| Compound | Symmetry | System | Functional | Remark | Result |
|---|---|---|---|---|---|
| Ga2Al3BAs6 | #8 | (010) in-plane biaxial strain of +2.4% | r²SCAN | - | hole mass (harmonic mean over directions) 0.180 m_e; energy relative to the unstrained cell 13.59 meV/atom; mean in-plane stress, positive in tension 4.125 GPa |
| Sb2AlP2As | #139 | - | HSE | doubtful: it includes the strain energy of another functional's geometry | energy of formation 0.04 eV/atom |
| BaLaSn2O6 | #123 | - | LDA | doubtful: it includes the strain energy of another functional's geometry | energy of formation -2.58 eV/atom |
| W4Se6TeS | P1 | - | HSE06+D3(BJ) | - | volume 20.1 Å³/atom |